[transition-state theory on optB88-vdW//r2SCAN+rVV10] amorphous SiO2 with 4.1×10¹⁴ OH/cm², reaction Ru(dmbd)(CO)3 → Ru(dmbd)(CO)2* + CO (Ru(dmbd)(CO)3 = tricarbonyl(2,3-dimethylbutadiene)ruthenium) at a full inhibitor layer of (dimethylamino)trimethylsilane (bound by SiMe3(NMe2) + H* → SiC3H9* + C2H7N; 2.8 per nm²), less one molecule per cell,, at a gas pressure of 10 Pa, in a 1.45 nm² simulation cell (remark: not checked against measurements; a spectator ligand has slipped on or left its metal; from a constrained structure, not a true saddle; one patch of a glass that a learned potential made; the constraint may raise the top; the slab has a lower form; the true top may be higher; with estimated vibrations): log10 of net reaction events per site per second at 150 °C, disregarding competing reactions = -28.1, log10 of net reaction events per site per second at 250 °C, disregarding competing reactions = -23.5, log10 of net reaction events per site per second at 350 °C, disregarding competing reactions = -20.2